Calculated properties

EAM (force field) run on Ti5Ta4Co in P4/mmm (remark: doubtful: it relaxed to a cell whose proportions differ from the given one's by over 8%) finished: volume per atom = 17.2 Å³/atom
DFT (PBEsol) run on CdHfO3 in I4/mcm finished: calculated band gap Eg = 1.22 eV
DFT (r2SCAN) run on tetragonal WMo4Si3 in I4/mcm, +2.25% shear strain between [100] and [001] finished: optical reflectivity at a wavelength of 589 nm = 51.10 %, refractive index at a wavelength of 589 nm = 3.551, refractive index at a wavelength of 193 nm = 2.169, extinction coefficient at 193 nm = 2.117
BEEF-vdW run on orthorhombic TaPt6Pb in Cmmm, Cmmm order finished: calculated band gap Eg = 0.00 eV